formula, space group, case, method, remark, smallest-magnitude principal value of the ¹¹⁵In hyperfine tensor [MHz], principal ¹¹⁵In hyperfine coupling constant of intermediate magnitude [MHz], ¹¹⁵In HFC tensor principal value of greatest magnitude [MHz]
InGaZnO4, P2/m, "Li on Zn's site next to N on O's site, Ga and Zn ordered in rows, charge +1, spin 1/2, on the O site with 2 Ga and 2 Zn at a mean 2.03 Å, about C1 symmetry, nucleus: In with 6 O at 2.09 to 2.28 Å, 3.02 Å from the atom with the most spin", HSE06, this charge is never the stable one; the isotropic part lacks core polarization, -31.2, -33.5, -33.8